DFT results

According to optPBE-vdW, monoclinic Ni8Au3 (space group C2/m) has a density of states within about 0.4 eV of the Fermi energy of 1.452 states/eV per atom, a spin polarization near the Fermi level of -52.29 % and a highest spin moment of any atom of 0.609 Bohr magnetons.

According to r²SCAN, Pd2InGa2 (space group Cm) has a density of states within about 0.4 eV of the Fermi energy of 0.253 states/eV per atom and an alloy formation enthalpy from the P-3m1 parent compounds Pd2In3 and Pd2Ga3 of 15.48 meV atom⁻¹.

According to HSE06, hexagonal Ti6ZnTe2 (space group P-62m) has a density of states within about 0.4 eV of the Fermi energy of 0.511 states/eV per atom.

At the BEEF-vdW level, trigonal Ba5V5O14 (space group P-3m1) shows a density of states within about 0.4 eV of the Fermi energy of 0.428 states/eV per atom, a spin polarization near the Fermi level of 41.25 % and a highest spin moment of any atom of 1.859 Bohr magnetons.

According to HSE06, Ba substituting for La in LaRuSi2 (space group P21/m) (1 in 8) has a density of states within about 0.4 eV of the Fermi energy of 0.309 states/eV per atom.

At the rVV10 level, substitutional Cl on the Te site (site 5 of 6) in trigonal HfMo3Se2Te6 (space group P3m1) (1-in-24 replacement) shows a density of states within about 0.4 eV of the Fermi energy of 0.416 states/eV per atom.

At the PBEsol level, substitutional P on the S site (3-fold site) in rhombohedral LaCr6S8 (space group R-3) (1-in-16 replacement) shows a density of states within about 0.4 eV of the Fermi energy of 0.545 states/eV per atom.

At the r²SCAN level, Co substituting for Ni in CaNiN (space group P42/mmc) (1 in 8) shows a density of states within about 0.4 eV of the Fermi energy of 0.438 states/eV per atom, a spin polarization near the Fermi level of 7.57 % and a highest spin moment of any atom of 1.200 Bohr magnetons.

At the r²SCAN level, Ti3Pd4Ag (space group Pmma) shows a density of states within about 0.4 eV of the Fermi energy of 0.708 states/eV per atom, a spin polarization near the Fermi level of 18.07 % and a highest spin moment of any atom of 0.697 Bohr magnetons.

According to r²SCAN, rhombohedral TaNb5C6 (space group R32) has a density of states within about 0.4 eV of the Fermi energy of 0.408 states/eV per atom.

According to PBEsol, tetragonal TiPd6In (space group P4/mmm) has a density of states within about 0.4 eV of the Fermi energy of 0.526 states/eV per atom.

At the PBEsol level, substitutional Si on the vanadium site in V2AlC MAX phase (1-in-16 replacement) shows a density of states within about 0.4 eV of the Fermi energy of 0.533 states/eV per atom.

At the LDA level, VSn3S8 (space group R-3m) shows a density of states within about 0.4 eV of the Fermi energy of 0.451 states/eV per atom, a spin polarization near the Fermi level of 40.24 % and a highest spin moment of any atom of 0.786 Bohr magnetons.

According to LDA, a neutral vacant Se site (site 1 of 5) in trigonal ZrPt3Se5Te3 (space group P3m1) (36 atoms per supercell) has a density of states within about 0.4 eV of the Fermi energy of 0.379 states/eV per atom.

According to r²SCAN, Bi substituting for Mg in AlB2-type MgB2 (space group P6/mmm) (6.25% Bi) has a density of states within about 0.4 eV of the Fermi energy of 0.202 states/eV per atom.

According to rev-vdW-DF2, In substituting for V in CV2 (space group P-3m1) (1 in 18) has a density of states within about 0.4 eV of the Fermi energy of 0.633 states/eV per atom.